Computed values

r2SCAN, quasi-harmonic to first order predicts that C15 CaNi$_2$ (space group Fd$\bar{3}$m, No. 227) has a mean linear thermal expansion at 300 K by r2SCAN of 14.79 10⁻⁶/K, a mean linear thermal expansion from 300 to 1000 K by r2SCAN of 15.4 10⁻⁶/K, a mean Grüneisen parameter at 300 K by r2SCAN of 1.63 and a thermal pressure coefficient at 300 K by r2SCAN of 4.30 MPa/K. r2SCAN, quasi-harmonic to first order gives VSe (space group P63/mmc) a mean linear thermal expansion at 300 K by r2SCAN of 11.0 10⁻⁶/K, a mean linear thermal expansion from 300 to 1000 K by r2SCAN of 11.6 10⁻⁶/K, a mean Grüneisen parameter at 300 K by r2SCAN of 1.30 and a thermal pressure coefficient at 300 K by r2SCAN of 2.72 MPa/K. r2SCAN, quasi-harmonic to first order predicts that SrCu2GeSe4 (space group Ama2) has a mean linear thermal expansion at 300 K by r2SCAN of 15.7 10⁻⁶/K, a mean Grüneisen parameter at 300 K by r2SCAN of 1.28, a thermal pressure coefficient at 300 K by r2SCAN of 2.11 MPa/K, a thermal expansion along a at 300 K by r2SCAN of 14.0 10⁻⁶/K, a thermal expansion along b at 300 K by r2SCAN of 21.6 10⁻⁶/K and a thermal expansion along c at 300 K by r2SCAN of 11.4 10⁻⁶/K. r2SCAN, quasi-harmonic to first order predicts that MgTi4N5 (space group Immm) has a mean linear thermal expansion at 300 K by r2SCAN of 7.9 10⁻⁶/K, a mean linear thermal expansion from 300 to 1000 K by r2SCAN of 9.68 10⁻⁶/K, a mean Grüneisen parameter at 300 K by r2SCAN of 1.91 and a thermal pressure coefficient at 300 K by r2SCAN of 6.15 MPa/K. r2SCAN, quasi-harmonic to first order predicts that CaRuRhSi$_2$ (space group I$\bar{4}$m2, No. 119) has a mean linear thermal expansion at 300 K by r2SCAN of 8.4 10⁻⁶/K, a mean linear thermal expansion from 300 to 1000 K by r2SCAN of 9.1 10⁻⁶/K, a mean Grüneisen parameter at 300 K by r2SCAN of 1.39 and a thermal pressure coefficient at 300 K by r2SCAN of 3.06 MPa/K. r2SCAN+rVV10, quasi-harmonic to first order gives SbSiTe3 (space group R-3) a mean linear thermal expansion at 300 K by r2SCAN of 11.9 10⁻⁶/K, a mean linear thermal expansion from 300 to 1000 K by r2SCAN of 12.1 10⁻⁶/K, a mean Grüneisen parameter at 300 K by r2SCAN of 0.63 and a thermal pressure coefficient at 300 K by r2SCAN of 0.75 MPa/K. r2SCAN, quasi-harmonic to first order predicts that Mn3AlC (space group Pm-3m) has a mean linear thermal expansion at 300 K by r2SCAN of 8.4 10⁻⁶/K, a mean linear thermal expansion from 300 to 1000 K by r2SCAN of 9.5 10⁻⁶/K, a mean Grüneisen parameter at 300 K by r2SCAN of 1.02 and a thermal pressure coefficient at 300 K by r2SCAN of 2.87 MPa/K. r2SCAN, quasi-harmonic to first order gives PtZn$_3$ (space group I4/mmm, No. 139) a mean linear thermal expansion at 300 K by r2SCAN of 15.4 10⁻⁶/K, a mean linear thermal expansion from 300 to 1000 K by r2SCAN of 15.8 10⁻⁶/K, a mean Grüneisen parameter at 300 K by r2SCAN of 2.38 and a thermal pressure coefficient at 300 K by r2SCAN of 6.81 MPa/K.